Simulation summary

r²SCAN+rVV10 with HSE06 band edges run on Ag2Al2Te3Se (space group C2), Si on Al's site, in the growth that favours it most (remark: further charges may be stable) finished: E_f(q = +1, EF = E_VBM) = -0.22 eV, E_f(q = 0, EF = E_VBM) = 1.32 eV, E_f(q = -1, EF = E_VBM) = 2.78 eV, E_f(q = -2, EF = E_VBM) = 5.35 eV
r²SCAN with HSE06 band edges run on In4Sn3O12 (space group P1, no. 1), antisite indium on the tin sublattice, site at 0.26 0.08 0.54, multiplicity 1, Wyckoff letter a finished: acceptor ionization energy (0/1−) = 0.93 eV, (0/1−) thermodynamic transition level below the conduction band edge = 1.81 eV
HSE06 run on CaCuO2(001) surface (space group P4/mmm, no. 123), outermost layer half a plane of CuO2, subsurface Ca, from the bulk band edges finished: electron affinity (EA) = 4.16 eV
r2SCAN run on Mo2C(001) surface (space group Pbcn, no. 60), outermost layer Mo, subsurface C finished: work function = 3.64 eV; vs experiment: Mo2C (phase not stated): work function 4.74 eV
r2SCAN run on InGaZnO4 (space group P2/m), Li on Zn's site, an ordered alloy finished: acceptor ionization energy (0/1−) = 0.10 eV
r²SCAN with HSE06 band edges run on Ge3O4 (space group P42/mbc, no. 135), oxygen vacancy, at (x, y, z) = (0.33, 0.83, 0.25), Wyckoff 8g (remark: further charges may be stable) finished: (1−/2−) thermodynamic transition level above the valence band edge = 2.31 eV, (1−/2−) thermodynamic transition level below the conduction band edge = 0.87 eV
r2SCAN run on MgO, interstitial indium diffusion, charge state +3 (remark: In r2SCAN a form with the displaced host atom further from the guest, or the host further rearranged, lies up to 0.9 eV below the lowest compact form) finished: ΔEm for 3D migration = 1.60 eV
HSE06 run on CrVO4-type InVO4, antisite indium on the vanadium sublattice finished: (3+/2+) thermodynamic transition level above the valence band edge = 0.52 eV, (3+/2+) thermodynamic transition level below the conduction band edge = 4.19 eV, (2+/1+) thermodynamic transition level above the valence band edge = 1.81 eV, (2+/1+) thermodynamic transition level below the conduction band edge = 2.90 eV